According to hybrid DFT (HSE06), wurtzite MgSe in P63mc has a calculated min. direct gap of 3.64 eV. Experimentally, MgSe (zincblende, F-43m) has a band gap of 4.0 eV.
At the hybrid DFT (HSE06) level, triclinic PbSn3S4O16F8 in P1, triclinic shows a calculated energy band gap of 3.42 eV.
At the hybrid DFT (HSE06) level, LaAlTeO6 in P-31c shows a calculated energy band gap of 5.78 eV.
According to r2SCAN+U, monoclinic VMgP4O12 in C2/c, monoclinic has a volume of 12.1 A^3/atom.
According to DFT (r2SCAN), rhombohedral Al4MgN4 in R-3m, rhombohedral has a volume of 11.0 A^3/atom.
According to r2SCAN+U, orthorhombic VScO3 in Pnma, orthorhombic has a bulk modulus K of 202 GPa.
At the DD-RSH-CAM with spin-orbit coupling level, monoclinic calcium tellurate in P2/c, monoclinic shows a calculated energy band gap of 5.65 eV.
At the DFT (r2SCAN) level, a (001)-oriented orthorhombic WV2 surface in Fmmm, orthorhombic shows a specific surface energy of 2.98 J m-2.
At the HSE06+D3 level, LiCd2InTe4 in I-4 shows a magnetization M of 0.00 Bohr magnetons per atom.
At the r2SCAN+U level, the (100) surface of ZnMoO4 in I-4 (on: cation) shows an adsorption energy E_ads of NH3 on a surface metal or metalloid cation of -1.21 eV.
According to r2SCAN+rVV10, orthorhombic IrAc2N3 in Immm, orthorhombic has a magnetization M of 0.00 Bohr magnetons per atom.
At the DFT (PBEsol) level, CsNb2O4 in Pmm2 (compare: mixture) shows an Eg (PBEsol) of 0.00 eV.
At the DFT (r2SCAN) level, H_i in hexagonal WTiC2 in P6_3/mmc, hexagonal shows a binding energy of a single interstitial H atom of -1.39 eV, an effective volume of one added hydrogen atom of 2.4 Å^3 and a change in total magnetic moment of the cell on adding one H atom of 0.00 μ_B.
At the r2SCAN+rVV10 level, IrAsSe in Pmn21 shows a formation energy per atom of -0.59 eV/atom.
At the r2SCAN+U level, orthorhombic FeMgO2 in Pmmn, orthorhombic shows a calculated energy band gap of 2.53 eV.
At the r2SCAN+U, at the ground state's structure level, rhombohedral YLu3O6 in R-3, rhombohedral shows an estimated EC − E_5d(Ce³⁺) of 0.03 eV.